First-principles data

monoclinic KClO3 (P21/m) by r2SCAN => electron effective mass mn* (density of states) 3.5 m_0, Nc at 300 K 1.7e+20 cm^-3, energy distance from the lowest conduction band to the next 0.00 eV, hole eff. mass 9.5 m_0, m*_DOS,h 11 m_0, effective DOS Nv (T = 300 K) 9.5e+20 cm^-3
lanthanum cobalt tin carbide La2Co2Sn2C (#12) by r2SCAN => absorption cross section per unit volume of a small sphere in water from 400 to 700 nm 15 μm²/μm³, absorption cross section per unit volume of a small sphere in water from 700 to 1350 nm 5.6 μm²/μm³